Computed values

[HISS] threefold-coordinated Si atom with one dangling bond and three Si neighbours, near the interface between Al2O3 and Si(001), 0.9 Å into the Si from interface 1, the upper (001) face of Si against Al2O3, total charge -1, reaction: Si-H → H in one of that atom's back bonds (remark: one path at one site in one model; more than one step, with one saddle converged; the same calculation in HSE06 missed its lab check): energy of the transition state relative to the neutral passivated site alone and an electron at the conduction edge of Si = 2.13 eV